Calculated properties

[TM] (10-10)-oriented SrIn5 surface in No. 191, 9.0 Å thick film: electronic DOS in a window of about ±0.2 eV centered on the Fermi energy = 0.461 states/eV per atom
[HSE06 hybrid DFT] (100)-oriented Au2Zn3 surface in No. 43, 4.6 Å thick film: electronic DOS in a window of about ±0.2 eV centered on the Fermi energy = 0.332 states/eV per atom